Crystal & Symmetry & System & Method & Remark & Result \\
\hline
Ti4C3N & Pm-3m & - & DFT-LDA & - & E_f -1.31 eV per atom \\
Hf2ZrS3Se3 & #8 & sheet, 1-layer-thick film & r2SCAN meta-GGA & - & electron affinity χ 5.08 eV \\
(001) CrB-type BaPb surface & #63 & 14.4 Å thick & AM05 & - & electronic DOS in a window of about ±0.2 eV centered on the Fermi energy 0.554 states/eV per atom \\
(001) WGeSi surface & #63 & 9.3 Å thick & r2SCAN meta-GGA & - & workfunction 4.43 eV \\
zinc(II) selenide & - & (110) film, thickness ~12 Å, Te replacing the outermost Se atoms & DFT (PBEsol) & - & IP 5.07 eV \\
TiSi2 & - & (001) film, about 7 Å thick, with W for the outermost Si & DFT (PBEsol) & - & electronic DOS in a window of about ±0.2 eV centered on the Fermi energy 0.710 states/eV per atom \\
Ta6InPb & #200 & neutral Pb vacancy defect (Vac_Pb), 32-atom supercell, referenced to the pure elements & DFT (PBEsol) & doubtful: it includes the strain energy of another functional's geometry & defect formation energy 3.31 eV \\
(100) InAl2PAs2 surface & #119 & 8.1 Å thick & DFT-LDA & - & IP 5.36 eV \\